Simulation summary

According to DFT (PBEsol), interstitial C at the Σ9 (221)[1-10] symmetric tilt grain boundary in fluorite CoSi2 (one solute atom per 1.27 nm²) (remark: not checked against measurements; it's nearly two separate defects in one place) has a segregation energy from its most stable form, which pushes one Co off its site into an interstice, in bulk CoSi2 (negative if bound) (most stable site) of -0.33 eV.